In$_3$GaSb$_4$ (space group P$\bar{4}$3m, cubic), Ga$_{\mathrm{i}}$
functional: a hydrogen-like model (on r²SCAN+rVV10's band mass)
remark: a hydrogen-like estimate
donor transition level below the conduction band minimum: 0.00 eV
min(E$_T$ − E$_V$, E$_C$ − E$_T$) for the deepest defect level: 0.00 eV

Rb$_2$Ti$_2$Se$_5$ (space group C2/c, monoclinic)
functional: r²SCAN+rVV10
volumetric mass density: 4.30 g/cm3
E$_{compound}$ − E$_{competing}$ phases: 31 meV/atom
cohesive energy E$_c$: 4.16 eV atom⁻¹

Lu$_2$Zr$_2$O$_7$ (space group C2/m, monoclinic)
functional: r²SCAN+rVV10
volumetric mass density: 6.25 g/cm3
E$_{compound}$ − E$_{competing}$ phases: 165 meV/atom
cohesive energy E$_c$: 7.44 eV atom⁻¹

matlockite-type bismuth oxybromide
functional: DFT-r2SCAN
volumetric mass density: 7.69 g/cm3
E$_{compound}$ − E$_{competing}$ phases: -69 meV/atom
cohesive energy E$_c$: 3.37 eV atom⁻¹
measured: density 8.082 g/cm³ (tetragonal, 288 K)

Mg$_6$TiO$_8$ (space group Fm$\bar{3}$m, cubic)
functional: DFT-HSE06
theoretical energy gap: 5.5 eV

Hf$_2$Zr$_2$C$_3$ (space group C2/c, monoclinic)
functional: DFT-r2SCAN
heat of formation: -1.0 eV atom⁻¹

TiGeSi (space group Cmcm, orthorhombic), (010) slab
functional: RPBE
H adsorption energy (RPBE): 0.20 eV

cobalt arsenide (CoAs) (space group Pnma, orthorhombic)
functional: DFT-r2SCAN
net magnetic moment μ: 0.2 μB per atom

BiScS$_3$ (space group Pnma, orthorhombic)
functional: r²SCAN+rVV10
smallest principal effective mass of holes: 0.93 mₑ
largest principal effective mass of holes: 2.14 mₑ
depth of the highest opposite-spin valence state below the valence band maximum: 0.00 eV
energy separation between the highest and second-highest valence bands at the VBM k-point: 0.19 eV

α-NbO2 (space group I41/a)
functional: DFT-HSE06
theoretical energy gap: 1.5 eV
measured: band gap 0.88 eV

Y$_4$Te$_2$Se (space group R$\bar{3}$m, rhombohedral)
functional: DFT-r2SCAN
remark: the magnetic order is undecided
maximum atomic magnetic moment μ$_{max}$: 0.26 μ_B
μ_0M_s: 0.00 T
abs(P(E$_F$)): 0.00 %
ferromagnetic stabilization energy relative to the lowest competing magnetic order: -3 meV per magnetic atom

silver indium sulfide (AgInS$_2$) (space group P$\bar{4}$m2, tetragonal)
functional: r²SCAN+rVV10
theoretical min. direct gap: 0.62 eV
measured: AgInS2 (chalcopyrite, I-42d): band gap 1.87 eV (direct)

Sb(BF$_4$)F$_4$ (space group Cmcm, orthorhombic)
functional: DD-RSH-CAM with spin-orbit coupling
theoretical smallest vertical gap relative to the band gap E$_g$, both from DD-RSH-CAM: 0.00 eV

Zn$_8$In$_7$Al$_8$SbO$_{32}$ (space group C2/m, monoclinic)
functional: DFT-r2SCAN
high-frequency dielectric constant ε$_∞$ (r2SCAN): 3.93

CuSbAs$_2$ (space group I$\bar{4}$2d, tetragonal)
functional: DFT-r2SCAN
bulk modulus B: 67 GPa

hollandite TiO2 (space group I4/m), (120) surface
functional: DFT-r2SCAN
E$_{surf}$: 0.5 J m⁻²
measured: TiO2 (rutile, P42/mnm): mean surface energy 2.2 J/m² (anhydrous surface)

NbGaGe (space group Fdd2), (110) surface
functional: DFT-r2SCAN
r2SCAN E$_{ads}$(H$_2$, molecular): -0.45 eV

HfTiRe (space group P4/nmm, tetragonal), (001) slab, slab: large
functional: DFT-r2SCAN
energy of fluorine adsorption with the regularized-restored SCAN (r²SCAN) functional: -2.648 eV

Bi$_3$AsTe$_6$ (space group R3m, rhombohedral)
functional: r²SCAN+rVV10
heat of formation: -0.2 eV atom⁻¹

HfNbGe (space group I4/mmm, tetragonal)
functional: DFT-r2SCAN
volumetric mass density: 10.44 g/cm3
E$_{compound}$ − E$_{competing}$ phases: 7 meV/atom
cohesive energy E$_c$: 6.25 eV atom⁻¹
DOS at E$_F$: 0.45 per eV per atom

La$_2$Zn$_2$O$_5$ (space group C2/c, monoclinic), (021) slab
functional: DFT-r2SCAN
E$_{surf}$: 0.9 J m⁻²

AsTe$_2$ (space group C2/m, monoclinic)
functional: r²SCAN+D4
volumetric mass density: 6.14 g/cm3
E$_{compound}$ − E$_{competing}$ phases: 60 meV/atom
DOS at E$_F$: 0.37 per eV per atom

Nb$_{48}$Si$_{15}$As (space group P1, triclinic)
functional: DFT-r2SCAN
bulk modulus B: 189 GPa

Ta$_2$Be$_{17}$ (space group R$\bar{3}$m, rhombohedral)
functional: DFT-r2SCAN
heat of formation: -0.2 eV atom⁻¹

Tm$_3$Ir$_2$Cd (space group P4/mmm, tetragonal)
functional: DFT-r2SCAN
cell volume per atom: 21 Å³/atom

Hf$_2$GeO$_6$ (space group C2/m, monoclinic)
functional: r²SCAN+U
cell volume per atom: 11 Å³/atom

MgPdZn (space group Cmcm, orthorhombic), (130) slab
functional: DFT-r2SCAN
WF: 4.1 eV

BaSr$_2$PbF$_8$ (space group R$\bar{3}$m, rhombohedral)
functional: DFT-r2SCAN
net magnetic moment μ: 0.0 μB per atom

AgIr(SO$_4$)$_2$ (space group C2/m, monoclinic)
functional: DFT-HSE06
heat of formation: -1.1 eV atom⁻¹

Cs$_3$AuGe$_4$ (space group Pmmn, orthorhombic)
functional: r²SCAN+rVV10
bulk modulus B: 21 GPa

Sr$_{11}$GeV$_{24}$O$_{72}$ (space group Pm, monoclinic)
functional: DFT-r2SCAN
volumetric mass density: 4.20 g/cm3
E$_{compound}$ − E$_{competing}$ phases: 20 meV/atom
cohesive energy E$_c$: 5.92 eV atom⁻¹

K2Pb(SeO4)2 (space group R-3m)
functional: r²SCAN+rVV10
bulk modulus B: 51 GPa